Within r²SCAN+rVV10, an In atom (in CH3In; bonded to C, and to 4 Mo of the surface) of reacted InMe3 (split into CH3In (on Mo) and 2 × CH3 (on Mo)) on bare Mo(110) surface (surface concentration Γ = 0.89 nm⁻²) (remark: other products may be lower) is found to have a r(In-C) of 2.16 Å, a shortest adsorbate–surface In–Mo distance of 2.79 Å, a d_max(In–Mo_surf) of 3.16 Å and a height h above the top non-H atom of the adsorbate-free slab of 2.3 Å. the first transition state in the aqueous cleavage of the Si-N bond of Si(NH2)3-N(SiH3)2 (a cluster model of silicon nitride) by water (helped by H2PO4⁻) (3 further explicit waters, etchant at 1 mol/L, associative path; at this point: Si-O forms) was studied in ωB97M-V/SMD//B3LYP-D4, where its Wiberg bond order (WBO) of the silicon–nitrogen bond to the leaving group equals 0.77, its IAO net charge q(Si) of the central atom equals 1.75 e, its partial charge on the leaving nitrogen from intrinsic atomic orbital analysis equals -1.32 e and its Wiberg index of the developing Si···O bond equals 0.05.